When ytterbium silver ruthenium silicide (Yb2Ag3RuSi4) (C222) is calculated with r²SCAN, the formation energy is -0.4 eV per atom. We ran HISS on the V-Mo-Al-Zn compound V6Mo3Al2Zn (Immm) and found that its volume is 14 Å³ per atom. We ran r²SCAN+D4 on barium lutetium oxide (Ba2Lu2O5) (P4/mmm) (+1.5% equibiaxial strain in (001)) (remark: without LO-TO splitting) and found that its highest zone-center phonon is 740 cm⁻¹. We ran vdW-DF-C09 on Ag2CdGeSeTe3 (Cm) (-1% [100] uniaxial strain) and found that its volume is 30 Å³ per atom. We ran r²SCAN on the W-Ir-Rh compound W2IrRh (Cmmm) and found that its density of states within about 0.2 eV of the Fermi level is 0.449 states/eV per atom, its Drude plasma energy (mean over directions) is 7.117 eV and its resistivity times mean free path, ρλ (mean over directions) is 8.289 10⁻¹⁶ Ω m². When cesium thallium bromide (Cs4TlBr5) (I4) is calculated with LDA, the mean electronic relative permittivity is 2.926, the long-wavelength refractive index (mean over directions) is 1.711, the birefringence (extraordinary less ordinary index) is -0.007 and the lowest optical phonon at the zone centre (negative if imaginary) is 25.61 cm⁻¹. We ran optB88-vdW on HfTiGeSi3 (C2) and found that its density of states within about 0.2 eV of the Fermi level is 0.345 states/eV per atom. We ran r²SCAN on titanium vanadium molybdenum selenide (TiV2MoSe6) (R3) (remark: doubtful) and found that its lowest optical phonon at the zone centre (negative if imaginary) is 66.45 cm⁻¹. When ordered Ga0.8In0.2 (C2/m) is calculated with GGA-PBEsol, the density is 6.333 g/cm³, the mean distance to the nearest neighbour is 2.648 Å, the lattice constant a is 7.951 Å, the lattice constant b is 4.177 Å, the lattice constant c is 6.379 Å and the β of the conventional cell is 103.0 °. We ran GGA-PBEsol on Ni4MnGe3 (Im-3m) (remark: not the ground state) and found that its density of states within about 0.2 eV of the Fermi level is 0.588 states/eV per atom, its spin polarisation near the Fermi level is -5.50 %, its shear modulus (Hill average) is 36.42 GPa, its Young's modulus (Hill average) is 102.0 GPa, its elastic constant C11 is 187.2 GPa and its elastic constant C12 is 163.1 GPa. When ordered KBr0.75Cl0.25 (Imm2) is calculated with GGA-PBEsol, the mean electronic relative permittivity is 2.188 and the long-wavelength refractive index (mean over directions) is 1.479. We ran HISS on Ta2Zr2VN5 (P-6m2) and found that its computed band gap is 0.0 eV.